Computed values

5-coordinated surface site of GaF3 (01-12), top Ga atom (originally bonded to 5 F) carrying 2 py (py = pyridine), surface unit cell of 2.01 nm²
functional: r2SCAN+rVV10
remark: a state may be metastable
Bader charge of the Ga atom: 2.11 e
Σq_Bader over the ligands: 0.37 e
outward movement of the Ga atom: 1.28 Å
minimum bond length of the Ga atom to the surface: 1.88 Å
Nb(Ga–surface), remaining: 4